At the transition-state theory on HSE06-D3(BJ)//r²SCAN+rVV10 level, the etch step CHF3(g) → CHF2 (on 1 O) + F (on 1 Ge) (CHF3 breaking its C-F bond) on bare rutile GeO2(110) slab (supercell cross-section 1.07 nm²) (remark: not checked against measurements; a lower path may exist; sensitive to the slab's thickness) shows a log10 reaction rate (s⁻¹ per free site, from gas, 1 Torr, 25 °C) of -12.8, a log10 reaction rate (s⁻¹ per free site, from gas, 1 Torr, 250 °C) of -6.9, a log10 reaction rate (s⁻¹ per free site, from gas, 1 Torr, 600 °C) of -3.5, a log10 of the forward rate constant (s⁻¹) at 25 °C, starting from the adsorbed reactant of -9.2, a log10 of the forward rate constant (s⁻¹) at 250 °C, starting from the adsorbed reactant of -0.1 and a log10 of the forward rate constant (s⁻¹) at 600 °C, starting from the adsorbed reactant of 4.8.